First-principles data

Compound, System, Method, Remark, log10 k_fwd (s⁻¹) at 200 °C, log10 k_fwd (s⁻¹) at 300 °C, log10 k_fwd (s⁻¹) at 400 °C
the reaction CHCO* → CHC* + O* on Ru(0001) precovered with 11.8 O per nm², 1.02 nm² cell, harmonic transition-state theory on optB88-vdW//rev-vdW-DF2, the same calculation in rev-vdW-DF2 missed its lab check on clean surfaces' barriers; an adsorbed state may be short-lived, -15.4, -10.7, -7.3